| compound | space group | method | bulk modulus B [GPa] |
|---|---|---|---|
| ordered Ga0.75Al0.25Sb0.5As0.5 | Pmm2 | GGA-PBEsol | 59 |
| AgScSiSe4 | I-4 | GGA-PBEsol | 33 |
| K2ScRuO6 | Fm-3m | PET-OMAD-S (machine-learned potential) | 138 |
| MgCdHgS3 | Cm | GGA-PBEsol | 60 |
| Zn2HfSnO6 | R3 | PBEsol0 | 183 |
| BaCdOS | P63mc | PET-OMAD-S+D3(BJ) (machine-learned potential) | 59 |
| Li1 Na1 O3 Sn1 | C2 | GGA-PBEsol | 63 |
| B4 In1 Zr3 | Pmmm | HSE06 hybrid DFT | 157 |
| Al1 Ba1 H1 Sn1 | P3m1 | GGA-PBEsol | 43 |
| Hf1 S1 Se3 Sn1 | P3m1 | rev-vdW-DF2 | 32 |
| Pb2AlTaO6 | P4/mmm | GGA-PBEsol | 191 |
| In5 N6 Sc1 | P31m | GGA-PBEsol | 138 |
| Cs1 Li1 Te1 | P4/nmm | GGA-PBEsol | 18 |
| Al2 Pt1 Ti1 | P4/mmm | PET-OMAD-S (machine-learned potential) | 145 |
| C2 O6 Rb1 Sc1 | R-3 | GGA-PBEsol | 46 |
| Cu1 In3 Sr1 | I4mm | PET-MAD-S 1.6 (machine-learned potential) | 53 |